Simulation summary

We ran PW91 on Cu2Sb-type Mn2Sb (remark: not the ground state) and found that its density of states within about 0.2 eV of the Fermi level is 0.932 states/eV per atom, its spin polarisation near the Fermi level is -43.84 % and its largest spin moment on one atom is 3.241 μB. When Mn2Sb (P4/nmm) is measured, the ordered moment is 2.1 μB (Cu2Sb type, for Mn, Mn1 site, antiparallel to Mn2).

We ran GGA-PBEsol on Nb2TiVO8 (space group Cm) and found that its energy of formation is -2.7 eV per atom.